* bismuth antimonate (BiSbO4) (P1): DFT (PBEsol) ΔEf -1.24 eV atom⁻¹
* K2Na4BiAs (Pmm2): HSE06 hybrid DFT calculated band gap Eg 0.29 eV
* Cd8S6SeTe (Pm): DFT (PBEsol) (remark: doubtful) average electronic part of the relative permittivity 6.824, directionally averaged long-wavelength refractive index 2.612
* CdZn5SSe5 (Pm), on the lattice of MgZn5SSe5: r2SCAN meta-GGA average distance from each atom to its closest neighbor 2.419 Å, average distance from the Cd site to its 4 nearest neighbors 2.579 Å
* HfScSi (Ima2): PET-OMat-S (machine-learned potential) ΔEf -0.61 eV atom⁻¹
* CdMgSc8Zr2 (I4/mmm): DFT-LDA (remark: doubtful: it includes the strain energy of another functional's geometry) ΔEf -0.02 eV atom⁻¹
* AuBaGe2Si (I4mm): r2SCAN meta-GGA (ρλ)_c 54.72 10⁻¹⁶ Ω m²
* indium oxide (In2O3) (Pbcn), +3% biaxial strain parallel to (001): PBE0 calculated band gap Eg 2.84 eV; vs experiment: unstrained In2O3 (Ia-3): band gap = 2.8 eV (indirect)
* BrI5MnRb2 (I4mm): HSE06 hybrid DFT (remark: doubtful: it includes the strain energy of another functional's geometry) ΔEf -1.06 eV atom⁻¹
* Au7Sn (Fm-3m), at the lattice parameters of Pt7Sn: DFT (PBEsol) λ 0.292, mean free path le of conduction electrons at 300 K 12.53 nm
* MgS3Se2Zn4 (R3m), at the lattice parameters of CdZn4S3Se2: WC calculated direct gap Eg,dir 1.608 eV
* FeGeRuTi (F-43m), under uniaxial strain of +1.5% in the [001] direction: revTPSS strain energy per atom 1.609 meV atom⁻¹, longitudinal stress in uniaxial tension (+) or compression (−) 4.846 GPa
* AgF6Na (R-3): DFT (PBEsol) (remark: doubtful: two programs disagree under PBEsol) linear birefringence (e-ray index minus o-ray index) 0.019
* GeN2Sn (P63/mmc): SCAN N(E) within ~0.2 eV of EF 0.070 states/eV per atom
* Ba3In4O9 (R3): r2SCAN meta-GGA lowest optical-branch frequency at the BZ center (negative for an imaginary mode) 40.85 1/cm, average electronic part of the relative permittivity 4.301, directionally averaged long-wavelength refractive index 2.074, linear birefringence (e-ray index minus o-ray index) 0.042
* Nb5Ge (Cmmm): HSE06 hybrid DFT N(E) within ~0.2 eV of EF 0.560 states/eV per atom
* FK3O4 (I4/mmm): SevenNet-l3i5 (machine-learned potential) (remark: without LO-TO splitting) highest-frequency Γ mode without LO–TO splitting 1173 1/cm
* La2MnRu3 (R-3m): SevenNet-l3i5 (machine-learned potential) C11 148.1 GPa, C12 125.3 GPa, C13 112.2 GPa, C33 149.6 GPa, C44 0.08 GPa
* CuPt4 (I4/m): DFT (PBEsol) lowest optical-branch frequency at the BZ center (negative for an imaginary mode) 103.6 1/cm
* Cu4Zn5 (I4/mmm), at p = 16 GPa: r2SCAN+D3(BJ) N(E) within ~0.2 eV of EF 0.195 states/eV per atom
* Ta2CN (P3m1), -1% biaxial strain in the (0001) plane: DFT (PBEsol) lowest optical-branch frequency at the BZ center (negative for an imaginary mode) 76.96 1/cm
* Ti3RePt2 (P4/mmm): OFR2 N(E) within ~0.2 eV of EF 0.900 states/eV per atom
* wurtzite zinc telluride: SCAN (remark: doubtful: it includes the strain energy of another functional's geometry) energy difference ΔE with respect to the zincblende phase 7.29 meV atom⁻¹
* CuRh2Ta (P4/mmm): PET-OMat-S (machine-learned potential) volume per atom 14.3 Å³/atom
* Al3Cu2Nb (P4/mmm): r2SCAN meta-GGA ΔEf -0.25 eV atom⁻¹
* In2Al2P3As (R3m), on the lattice of In2Ga2P3As: LAK calculated direct gap Eg,dir 1.817 eV
* L10 IrMn (P4/mmm), under uniaxial strain of +1.5% in the [001] direction: PBEsol+DMFT max. long-lived d moment (PM state) 3.045 Bohr magnetons, largest instantaneous d-shell moment m_inst 3.347 Bohr magnetons
* RbSeTeY (R3m): DFT (PBEsol) calculated band gap Eg 1.23 eV
* GaIn2N6Sc3 (P3m1), under +2.25% shear between [1-100] and [0001]: r2SCAN meta-GGA average distance from each atom to its closest neighbor 2.071 Å, shortest In–neighbor distance in the first coordination shell 2.136 Å, distance from In to its farthest first-shell neighbor 2.189 Å
* AgCl4Li3 (R3m), +2% biaxial strain parallel to (0001): SevenNet-l3i5 (machine-learned potential) strain energy per atom 1.939 meV atom⁻¹, average in-plane stress (tensile positive) 0.682 GPa
* In3Ga5N8 (P3m1): r2SCAN meta-GGA (remark: without LO-TO splitting) highest-frequency Γ mode without LO–TO splitting 725 1/cm
* AlHf3In2 (P4/mmm): HSE06 hybrid DFT N(E) within ~0.2 eV of EF 0.525 states/eV per atom